Q: What does rev-vdW-DF2 give for the band of the C-H stretch of CH3 bonded to Mo and Si (the highest in wavenumber of 3 such; 2 modes per cell) at the reacting site before the step F* + SiMe3* → SiMe3F (earlier: SiMe3F dissociates at its bond to F) on bare Mo(110) (1.1 nm² cell) (remark: not checked against measurements)?
A: The infrared intensity (per cell, field normal to the surface) is 6.8 km/mol.

Task: estimate the r²SCAN result for an O atom (bonded to 1 In and 2 Ga; 3.55 Å from the defect) at an O vacancy (charge +2; the missing O was bonded to 3 In and 1 Ga; nearest metals In at 2.4 Å, In at 2.5 Å, Ga at 2.7 Å, In at 2.7 Å and Ga at 3.2 Å) in amorphous oxide of In and Ga in the atomic ratio 1:1 (remark: such values missed their lab check; a learned potential made the glass; the structure isn't a minimum in HSE06).
Answer: quadrupole coupling C_Q of ¹⁷O 5.07 MHz and field-gradient asymmetry η 0.13

Task: estimate the LAK on r²SCAN geometries result for an In atom (with a share of the trapped electrons; neighbours O at 2.13, 2.15 and 2.23 Å; nearest metal In at 2.89 Å; 2.62 Å from the defect) at interstitial H (charge -1; as a hydroxyl; nearest metals In at 2.6 Å, In at 2.7 Å, In at 2.7 Å, In at 2.7 Å and In at 2.7 Å) in amorphous 4:1:1 indium-gallium-zinc oxide (remark: such values missed their lab check, which had only other elements; a learned potential made the glass; the structure isn't a minimum in HSE06; it may ionize in a larger cell; metals trap two of the electrons, and in HSE06 such forms are almost never as stable as charge +1).
Answer: quadrupole coupling C_Q of ¹¹⁵In -201 MHz and field-gradient asymmetry η 0.68

Task: estimate the PBE0-D3(BJ)/SMD//B3LYP-D4 result for the H3O⁺-assisted aqueous hydrolysis of the Zr-O bond in the Zr silicate cluster ZrF3-OSi(OH)3 (3 further explicit waters, etchant at 1 mol/L, hydrolysis) (remark: this method missed its lab check; includes the metal's uptake of water; the metal may hold too few waters; forms with a further bridge, which can be much lower, were left out).
Answer: Gibbs energy of the reactant complex relative to the separated reactants (25 °C) -29.4 kJ/mol, Gibbs energy of the transition state relative to the separated reactants (Zr-O breaks, 25 °C) -3.3 kJ/mol and Gibbs energy of the product complex relative to the separated reactants (25 °C) -36.7 kJ/mol

Task: estimate the r²SCAN + Landauer transport result for Ta at the Σ3 (111)[1-10] symmetric tilt grain boundary in bcc W (substituting for W, 5.75 solute atoms per nm²) (remark: this method missed its lab check on pure metals' clean boundaries; the functionals differ widely on the added resistance; may not be converged).
Answer: specific resistance added to the clean boundary's 0.070 fΩ m², specific resistance 1.54 fΩ m², mean electron reflection probability 56.5 % and Landauer conductance per area 0.3678 ×10¹⁵ S/m²

Task: estimate the r²SCAN result for an O atom (bonded to 1 In and 2 Ga; 3.92 Å from the defect) (the higher in coupling of 2 such) at interstitial H (charge -1; as a hydroxyl; nearest metals Zn at 2.3 Å, Ga at 2.5 Å, In at 2.7 Å, In at 3.0 Å and Ga at 3.1 Å) in amorphous 2:3:1 indium-gallium-zinc oxide (remark: such values missed their lab check; a learned potential made the glass; it may ionize in a larger cell; metals trap two of the electrons, and in HSE06 such forms are almost never as stable as charge +1; includes a lasting rearrangement of the glass).
Answer: quadrupole coupling C_Q of ¹⁷O 4.17 MHz and field-gradient asymmetry η 0.85

Q: What does PBEsol on rescaled r²SCAN geometries give for a pair of substitutional silicon (replacing copper) and interstitial oxygen atoms in tetragonal Al2Cu in I4/mcm, tetragonal (θ phase structure, 96-site supercell, 3.09 Å apart, sharing 2 host neighbours, O beside 4 Al) (remark: not checked against measurements; the lone Si has another site of nearly the same energy)?
A: The binding energy (positive if they attract) is -0.001 eV.

Task: estimate the r²SCAN+rVV10 result for Mg+W co-substituted GaN in the zinc blende structure (cation site fractions: Mg 37.5%, W 12.5%) (stress-free, one quasi-random Ga24Mg18W6N48 cell).
Answer: mean Bader charge of Ga 1.61 e, mean Bader charge of Mg 1.69 e, mean Bader charge of W 2.44 e and mean Bader charge of N -1.75 e

Q: What does ωB97M-V/SMD//B3LYP-D4 give for the fifth intermediate in the aqueous cleavage of the Si-N bond of Si(NH2)3-NH2 (a cluster model of silicon nitride) by H3PO4 with H3O⁺ (3 further explicit waters, etchant at 1 mol/L, its parts already together, associative path; at this point: adduct)?
A: The Si-N Wiberg bond order (bond to the leaving group) is 0.49 and the intrinsic atomic orbital charge on the leaving N is -0.76 e.

Task: estimate the LAK on r²SCAN geometries result for an H atom (neighbours Zn at 1.66 Å (which has 3 O), In at 2.03 Å (5 O), In at 2.44 Å (5 O); nearest O at 2.71 and 2.76 Å) at an O vacancy holding two H (charge +2; as one H on metal and a hydroxyl; the missing O was bonded to 3 In and 1 Zn; nearest metals Zn at 1.8 Å, In at 2.2 Å, In at 2.3 Å, In at 2.8 Å and In at 3.0 Å) in amorphous oxide of In and Zn in the atomic ratio 1:1 (remark: such values missed their lab check, which had only other elements; a learned potential made the glass; the sign means little, as η is near 1).
Answer: quadrupole coupling C_Q of ²H 0.042 MHz and field-gradient asymmetry η 0.89

Task: estimate the r²SCAN result for an O atom (bonded to 1 In and 2 Ga; 3.57 Å from the defect) at interstitial H (charge +1; as a hydroxyl; nearest metals Ga at 2.5 Å, Ga at 2.6 Å, In at 2.7 Å, Ga at 3.2 Å and Ga at 3.4 Å) in amorphous oxide of In and Ga in the atomic ratio 1:5 (remark: such values missed their lab check; a learned potential made the glass; includes a lasting rearrangement of the glass).
Answer: quadrupole coupling C_Q of ¹⁷O 3.53 MHz and field-gradient asymmetry η 0.47

Q: What does rev-vdW-DF2 give for an ordered monolayer of the amine C8H19N (R-NH2 → RNH2*, R = octyl) on bare Ti(0001) (3.85 molecules per nm², 2 per cell) (remark: not checked against measurements; r2SCAN+rVV10's magnetism here may be an artefact; without spin, though the layer may be magnetic)?
A: The reaction energy per molecule (from the uncoated surface and the gas, negative if favourable) is -1.73 eV and the reaction energy per area (from the uncoated surface and the gas, negative if favourable) is -6.6 eV/nm².

Q: What does HSE give for a Mg_{Hf} center in orthorhombic HfO2 in Pca21, orthorhombic (net spin 0 μB at charge 0 and 1 μB at charge -1) (remark: one charge is never the lowest (negative U); one vibration describes it poorly; such values missed their lab check)?
A: The effective phonon energy (charge 0, along the 0/-1 configuration coordinate) is 75 meV, the Huang Rhys factor (charge -1, from the geometry of charge 0) is 120 and the effective phonon energy (charge -1, along the 0/-1 configuration coordinate) is 33 meV.

Q: What does harmonic transition-state theory on RPBE//rev-vdW-DF2 give for the reaction RhCp(CO)2* → Rh(CO)2* + (Cp)* on Rh(211) precovered with 1.7 (Cp) per nm² (1.78 nm² cell) (remark: the layer rearranges into a higher form than its reference, and a lower one may exist; the search may have missed a lower arrangement of the layer; may be too fast, as any rise to the separated fragments isn't counted)?
A: The log10 of the reaction probability per collision from the gas (300 °C, if the layer doesn't block it) is 0.0.

Q: What does HSE give for an O vacancy with added 2 Cl near the interface of SiO2 on Si(001) (model 2) (0.8 Å into the Si from interface 1) (remark: one site in one model; a metastable level; the passivant doesn't stay bonded at the defect; this method missed its lab check)?
A: The transition level above valence band of Si (-1/-2) is 0.89 eV.

Q: What does r²SCAN+rVV10 give for anatase-type TiO2 containing 1 oxygen vacancy and 2 Ti-site Sc for every 8 formula units (lowest arrangement found, stress-free, space group P1, the ideal anatase cell's axes a ≤ b) (remark: this method missed its lab check; the anatase cell is probably only metastable; the anatase cell may be better seen as another phase, as it has trigonal-prismatic sites; the anatase cell is partly reconstructed)?
A: The soft-mode frequency along b is 154 cm-1, the soft-mode frequency along c is 428 cm-1, the soft-mode share of the ionic permittivity along a is 0.21 and the soft-mode share of the ionic permittivity along c is 0.15.